DFT results

Formula & Space group & Theory & Theoretical minimum direct band gap [eV] \\
\hline
Cl4 Cu1 In1 & P2/m & PBE+D3(BJ) & 0.489 \\